DFT results

We ran SevenNet-l3i5 (machine-learned potential) on orthorhombic Ba₂SrCaS₄ (Cmmm) and found that its formation energy is -2.0 eV per atom.

We ran LC-ωPBE on orthorhombic CaS₂ (Immm) and found that its theoretical smallest direct gap is 8.287 eV, its shear modulus (Hill average) is 14.31 GPa, its Young's modulus (Hill average) is 39.23 GPa, its Poisson's ratio (Hill average) is 0.370, its longitudinal speed of sound in a polycrystal is 5.308 km/s and its transverse speed of sound in a polycrystal is 2.408 km/s.